DFT results

Q: What does r²SCAN give for the (10-10) facet of V3CuPb4O12 [P-3, trigonal] (remark: perhaps lowered by a distortion)?
A: The surface energy is 0.39 J/m2.

Q: What does r²SCAN give for AgAu2Al3O6 [C2/m]?
A: The shear modulus is 76 GPa and the Young's modulus is 200 GPa.

Q: What does DD-RSH-CAM with spin-orbit coupling give for InAgSi2O6 [C2/c, monoclinic]?
A: The calculated band gap is 5.70 eV.

Task: estimate the r2SCAN+U result for V4Ni4SrBaO16 [I-4c2, tetragonal].
Answer: energy of formation -2.30 eV/atom

Task: estimate the r²SCAN result for Al4YC3N [C2/m, monoclinic].
Answer: calculated least direct gap 1.51 eV

Q: What does r²SCAN give for BeZnSe2 [Pmc21, orthorhombic]?
A: The volume is 19.9 Å³/atom.

Q: What does HSE give for V3In2Na3O12 [Ia-3d, cubic]?
A: The calculated least direct gap is 4.59 eV.

Task: estimate the HSE result for Re2W4YSr2Na3O24 [I-4, tetragonal].
Answer: calculated least direct gap 4.47 eV, density 6.05 g/cm³ and energy above competing phases 25 meV/atom

Q: What does r²SCAN give for PaDyO4 [Fd-3m, cubic]?
A: The bulk modulus is 207 GPa.

Task: estimate the spin-polarised G0W0@r2SCAN (with r2SCAN+U's spin-orbit coupling added) result for Mg3CoO4 [Pm-3m] (start: r²SCAN).
Answer: band gap by G0W0 from r2SCAN with spin-orbit coupling 3.52 eV, splitting of the conduction edge between the spins by G0W0 from r2SCAN with spin-orbit coupling 0.00 eV and margin from the conduction edge up to the lowest empty d level by G0W0 from r2SCAN with spin-orbit coupling 0.00 eV

Task: estimate the r²SCAN result for Pb2GaZr4N2 [P3m1, trigonal].
Answer: density 8.72 g/cm³, energy above competing phases 119 meV/atom, cohesive energy 5.54 eV/atom and states at Fermi level 0.46 per eV per atom

Q: What does PET-MAD corrected by r2SCAN, by classical dynamics give for Ba2BiVO6 [Cmc21] (element: O, temperature: 1200, vacancies: 2) (remark: perhaps an upper limit)?
A: The log10 of O's tracer diffusion coefficient (or its upper limit) at 1200 K with 2% of its sites empty, in dynamics under a potential corrected by DFT is -6.30 cm²/s.